Computed values

Compound & Symmetry & System & Theory & Remark & Result & experiment \\
\hline
FeCo8Ni3 & P-31m & (10-10) surface, 11.1 Å film & optB88-vdW & - & magnetization M 1.48 μB/atom & - \\
Al$_{3}$Cu$_{2}$NiZr$_{3}$ & P$\bar{6}$2m & (10$\bar{1}$0) slab, t$_{film}$ = 5.6 Å & r2SCAN & - & average distance from each atom to its closest neighbor 2.488 angstrom; vertical distance between the film's topmost and bottommost nuclei 4.285 angstrom; shortest interatomic distance 2.454 angstrom & - \\
Ga2BN2P & Imm2 & (100) surface, 8.0 Å film & PBEsol & - & E$_{vac}$ − E$_{VBM}$ 5.37 eV & - \\
Cu$_{6}$GaMn & Amm2 & - & PBEsol & - & density of electronic states g(E) within roughly 0.4 eV on either side of the Fermi level 0.412 states/eV per atom; highest spin magnetic moment among all atomic sites 3.607 Bohr magnetons & - \\
CuNiSn$_{4}$ & P4/mmm & In substituting for Sn ($\mathrm{In_{Sn}}$), sublattice concentration 1/16 & PET-OMat-S (machine-learned potential) & - & ΔE$_{sub}$ -0.08 eV & - \\
Cd$_{2}$MgTe$_{4}$Zn & R3m & P substituting for Te ($\mathrm{P_{Te}}$) (next to 1 Cd and 3 Zn), sublattice concentration 1/16 & r2SCAN & - & ΔE$_{sub}$ 1.77 eV & - \\
Hf4S7Te & Pm & Bi substituting for Te, 1 in 4 & HSE06+D3(BJ) & - & theoretical occupied-unoccupied gap 0.000 eV & - \\
C$_{5}$Nb$_{2}$Si$_{2}$Zr & P3m1 & - & optB86b-vdW & - & density of electronic states g(E) within roughly 0.4 eV on either side of the Fermi level 0.300 states/eV per atom & - \\
Ca6Sc2N2Bi3Sb & C2 & - & r2SCAN & - & mean bond length at the Sb site for 9-fold coordination 3.256 angstrom; mean bond length at the Bi site for 9-fold coordination 3.273 angstrom & - \\
C$_{2}$Zr$_{3}$ & R$\bar{3}$m & (11$\bar{2}$0) slab, t$_{film}$ = 6.6 Å & LDA & - & density of electronic states g(E) within roughly 0.2 eV on either side of the Fermi level 0.838 states/eV per atom & - \\
GeHfO$_{8}$Sn$_{2}$ & Cmmm & (010) slab, t$_{film}$ = 10.0 Å & LAK & - & E$_{vac}$ − E$_{VBM}$ 7.47 eV & - \\
GeLi$_{2}$S$_{4}$Sn & Cm & Ga substituting for Sn ($\mathrm{Ga_{Sn}}$), sublattice concentration 1/4 & PBEsol & doubtful & ΔE$_{sub}$ 0.86 eV & - \\
potassium trifluorostannate(II) & P2$_{1}$/m & - & r2SCAN & - & cell length a 4.311 angstrom; lattice constant b 5.903 angstrom; c-axis length 7.740 angstrom & - \\
AuBaSn & - & thin (100)-oriented layer, approximately 10 Å thick, indexed in the unit cell of the ordered structure & r2SCAN & doubtful & work function φ 2.98 eV & - \\
CsLuTe2 & R-3m & (11-20) surface, 6.6 Å film & EV93 & - & EA 2.20 eV & - \\
Pt$_{3}$V & P6$_{3}$/mmc & - & HSE06 & doubtful: the run may have ended in a false, metastable or unconverged electronic or spin state & density of electronic states g(E) within roughly 0.4 eV on either side of the Fermi level 0.634 states/eV per atom; spin polarisation near the Fermi level 53.89 %; highest spin magnetic moment among all atomic sites 1.576 Bohr magnetons & Pt3V (phase not stated): ordered moment = 1 μB (for V, 1.7 K, atomically ordered) \\
Ir3Zn & Imm2 & - & PET-OMat-S (machine-learned potential) & - & lowest zone-center optical phonon frequency (negative if imaginary) 97.00 cm-1 & - \\
strontium dialuminate & C2/c & Te substituting for Al ($\mathrm{Te_{Al}}$) (site 1 of 2), sublattice concentration 1/8 & BEEF-vdW & doubtful: it includes the strain energy of another functional's geometry & ΔE$_{sub}$ 8.16 eV & - \\
indium sulphide & Imm2 & (100) slab, t$_{film}$ = 11.8 Å & HISS & - & theoretical band gap 3.31 eV & bulk In2S3 (β, I41/amd): band gap = 2.0 eV (direct) \\
Ag2Cu2In & R-3m & - & r²SCAN+D4 & - & density of electronic states g(E) within roughly 0.2 eV on either side of the Fermi level 0.273 states/eV per atom & - \\
Bi$_{4}$CdMg$_{3}$Na$_{2}$Rb$_{2}$ & Fmm2 & - & r2SCAN & doubtful & direction-averaged hole mass m$_{h}$ (harmonic mean) 0.439 mₑ & - \\
BiCa & P6$_{3}$/mmc & (10$\bar{1}$0) slab, t$_{film}$ = 16.8 Å & SG4 & doubtful & work function φ 2.77 eV & - \\
AlC$_{2}$Nb & R$\bar{3}$m & - & r2SCAN & - & ΔE$_{f}$ -0.18 eV per atom & - \\
BaCaCu$_{2}$Si$_{2}$ & P$\bar{3}$m1 & (11$\bar{2}$0) slab, t$_{film}$ = 8.2 Å & vdW-DF3-opt1 & - & density of electronic states g(E) within roughly 0.2 eV on either side of the Fermi level 0.920 states/eV per atom & - \\
ferrosoferric oxide & I4$_{1}$/amd & - & mBEEF & - & density of electronic states g(E) within roughly 0.4 eV on either side of the Fermi level 0.500 states/eV per atom; spin polarisation near the Fermi level -99.93 %; highest spin magnetic moment among all atomic sites 4.048 Bohr magnetons & Fe3O4 (Fd-3m): ordered moment = 3.82 μB (for Fe, A site, polarized neutron diffraction) \\
Pt$_{2}$S$_{8}$SnTi & P2/m & Nb substituting for Pt ($\mathrm{Nb_{Pt}}$) (site 1 of 2), sublattice concentration 1/4 & r²SCAN+rVV10 & - & ΔE$_{sub}$ -1.42 eV & - \\
CoCrV$_{2}$ & P4/mmm & Cu substituting for Co ($\mathrm{Cu_{Co}}$), sublattice concentration 1/8 & PBEsol & - & cell length a 2.882 angstrom; c-axis length 5.655 angstrom; average distance from the dopant site to its 8 nearest neighbors 2.516 angstrom; per-atom volume change ΔV/V$_{0}$ 0.402 % & - \\
Au$_{4}$In$_{3}$Sb$_{3}$ & P3m1 & (11$\bar{2}$0) slab, t$_{film}$ = 9.1 Å & HSE06 & - & theoretical band gap 0.00 eV & - \\
NbReS$_{2}$Te$_{2}$ & Imm2 & neutral Te vacancy ($\mathrm{V_{Te}}$) (next to 2 Nb and 1 Re), simulation box of 36 atoms & HISS & - & density of electronic states g(E) within roughly 0.4 eV on either side of the Fermi level 0.287 states/eV per atom & - \\
La2ZnPtO6 & R-3 & - & r2SCAN & - & effective mass of electrons 1.20 mₑ & - \\
ordered Mg$_{0.8}$Zn$_{0.2}$Rh & P4/mmm & (110) slab, t$_{film}$ = 6.5 Å & r2SCAN & doubtful & density of electronic states g(E) within roughly 0.2 eV on either side of the Fermi level 0.863 states/eV per atom & - \\
GeSe$_{8}$SiZn$_{4}$ & I$\bar{4}$ & - & r2SCAN & - & ΔE$_{f}$ -0.54 eV per atom & - \\